Simulation summary

In$_{6}$AlSb$_{7}$ [Imm2, no. 44], Vac$_{Sb}^{0}$ defect (site 1 of 4), calculated in a cell of 28 atoms
functional: r2SCAN
mean outward shift of the defect site's first shell of neighbours: -0.321 Å
largest shift of a host atom: 0.929 Å

MgYAu$_{2}$ [Fm$\bar{3}$m, no. 225], In$_{Au}$ defect, 1 of 16 replaced
functional: PBEsol
density of states within about 0.4 eV of the Fermi level: 0.509 states/eV per atom

Hf$_{2}$CSb [P6$_{3}$/mmc, no. 194]
functional: BEEF-vdW
density of states within about 0.2 eV of the Fermi level: 0.471 states/eV per atom

TaRu$_{3}$Si$_{2}$ [P4/mmm, no. 123], Ta$_{Ru}^{0}$ defect (14-fold site), supercell size: 24 atoms, reference: pure elements
functional: r2SCAN
formation energy: 1.92 eV

MnNi$_{2}$Al$_{3}$ [P4/mmm, no. 123], Tl$_{Al}$ defect (13-fold site), 1 of 12 replaced
functional: PBEsol+DMFT
largest lasting moment of a d shell in the paramagnet: 2.776 μB
largest instantaneous moment of a d shell: 3.120 μB

YRu$_{2}$Zn$_{2}$C [P4/mmm, no. 123], H$_{i}^{0}$ defect, supercell size: 24 atoms, reference: pure elements
functional: PBEsol
formation energy: -0.12 eV

Ti$_{5}$Sn$_{3}$ [P6$_{3}$/mcm, no. 193], Bi$_{Ti}$ defect (8-fold site), 1 of 20 replaced
functional: PBEsol
substitution energy: 3.14 eV

Ba6Mg2In [Fmmm], (001) surface, 9.1 Å film
functional: PET-MAD-S 1.6 (machine-learned potential)
surface energy: 0.34 J/m2

Ba$_{3}$UAgS$_{6}$ [R$\bar{3}$c, no. 167]
functional: PBEsol
lattice constant a: 12.10 Å
lattice constant c: 13.69 Å

RaSrHfSnO$_{6}$ [F$\bar{4}$3m, no. 216]
functional: PBEsol0
calculated widest gap near the Fermi level: 6.189 eV
calculated gap between filled and empty levels: 6.189 eV

AuAg(0001) slab [P$\bar{3}$m1, no. 164], 9.5-Å-thick slab
functional: r2SCAN
calculated band gap: 0.00 eV

orthorhombic SrSnO3 [Pnma], Lu substituting for Sr, 1 in 8
functional: PBEsol
substitution energy: -0.35 eV